Calculations on Hg3Sb2F12 (space group P-1, triclinic) with r2SCAN+D4 yield a net magnetization of 0.0 Bohr magnetons per atom.

Calculations on LiBH3 (space group C2/c, monoclinic) with DFT-r2SCAN yield a net magnetization of 0.0 Bohr magnetons per atom.

With DFT-r2SCAN, we obtain for Zr2NH (space group P3m1) a net magnetization of 0.0 Bohr magnetons per atom.

Calculations on Ni7FeO8 (space group Fm-3m, cubic) with r2SCAN+U yield a net magnetization of 0.1 Bohr magnetons per atom.

Calculations on PtO2 (space group Pbcn) with DFT-r2SCAN yield a net magnetization of 0.0 Bohr magnetons per atom.

With DFT-r2SCAN, we obtain for rubidium metaarsenite (space group Pbcm, orthorhombic) a net magnetization of 0.0 Bohr magnetons per atom.

Calculations on Pt3Hg2Tl (space group P6/mmm, hexagonal) with DFT-PBEsol yield a net magnetization of 0.0 Bohr magnetons per atom.

Calculations on Ca2Ga2O2Se3 (space group P-3m1, trigonal) with r2SCAN+rVV10 yield a net magnetization of 0.0 Bohr magnetons per atom.

Calculations on lithium orthotellurate (space group R-3, rhombohedral) with r2SCAN+rVV10 yield a net magnetization of 0.0 Bohr magnetons per atom.

Calculations on SrIr2As2 (space group I4/mmm, tetragonal) with r2SCAN+rVV10 yield a net magnetization of 0.0 Bohr magnetons per atom.

With DFT-PBEsol, we obtain for Y2RhH2 (space group I4/mmm) a net magnetization of 0.0 Bohr magnetons per atom.

Calculations on Li6NCl3 (space group I4/m, tetragonal) with r2SCAN+D4 yield a net magnetization of 0.0 Bohr magnetons per atom.